At the HSE06 level, Ca3Sn2PbTe6 (C2/m) (under biaxial strain of +0.5% in the (001) plane) shows a computed band gap Eg of 0.8 eV. At the r2SCAN+rVV10 level, In2CdF4 (I4/mmm) shows a computed band gap Eg of 0.9 eV. According to HSE06, LiNbO3-type ZnTiO3 (R3c) (+1.6% uniaxial strain along [1-100], other dimensions held) has a computed band gap Eg of 4.5 eV. As measured, unstrained ZnTiO3 (R-3) has a band gap of 3.1 eV. At the vdW-DF3-opt2 level, Pt2B (P63/mmc) ([0001]–[11-20] shear strain: +2.25%) shows a computed band gap Eg of 0.0 eV.